amorphous SiO2 with 4.1 OH per nm², MoCl5 adsorbed on a full inhibitor layer of bis(dimethylamino)dimethylsilane (bound by SiMe2(NMe2)2 + H* → SiC4H12N* + C2H7N; 2.1 per nm²), 1.45 nm² cell, gas at 10 Pa / transition-state theory on HSE06-D3(BJ)//r2SCAN+rVV10 (remark: not checked against measurements; one patch of a glass that a learned potential made; the slab has a lower form; with estimated vibrations) / log10 θ_eq of the intact molecule at 400 °C, neglecting reactions: -7.4